{"compound": "the aqueous half-reaction [WOF(OH)2(H2O)2] + H⁺ + e⁻ ⇌ [WF(OH)3(H2O)2]", "method": "PBE0-D3(BJ)/SMD//B3LYP-D4 with 12 explicit outer waters", "remark": "the method's mean absolute error on like measurements is 0.19 V", "standard reduction potential vs. SHE [V]": -0.96}